First-principles data

DLPNO-CCSD(T)/CBS//B3LYP-D4 plus ωB97M-V/SMD solvation run on solution-phase reaction NH2OH + Si(NH2)(NHSiH3)3 → NH3 + Si(ONH2)(NHSiH3)3 (solvent: water), undissociated molecules at 1 mol/L in pure water, no explicit solvent (remark: checked against only a few measurements) finished: Gibbs energy of reaction at 25 °C = -40.2 kJ/mol
ωB97X-D3(BJ) run on activated complex in the gas-phase protolytic reaction between ZrCl4 and N2H4 that yields Zr(NH2NH)Cl3 and HCl, singlet path finished: magnitude of the imaginary frequency = 157 cm-1, total Hirshfeld charge on the first reactant's atoms = -0.14 e
DFT-HSE06 run on m-HfO2, Fe interstitial (Fe_{i}), charge +1, spin 3/2, about Ci symmetry, nucleus: O with 4 Hf at 2.16 to 2.26 Å, 3.11 Å from the atom with the most spin, mean of 2 alike (remark: the sign means little, as η is near 1) finished: quadrupole coupling eQVzz/h of ¹⁷O = 0.56 MHz, field-gradient asymmetry η = 0.92
transition-state theory on rev-vdW-DF2//r2SCAN+rVV10 run on bare Cu(111) slab, reaction [C4H4N]* + Hf(NMe2)4 → NMe2* + [C4H4N]Hf(NMe2)3* (Hf(NMe2)4 = tetrakis(dimethylamido)hafnium) at a full inhibitor layer of pyrrole (bound by pyrrole → C4H4N* + ½ H2; 4.0 per nm²), 1.48 nm² cell, gas at 10 Pa (remark: not checked against measurements; with estimated vibrations) finished: log10 of the rate constant of the reaction from the adsorbed state in s⁻¹ (250 °C) = -8.6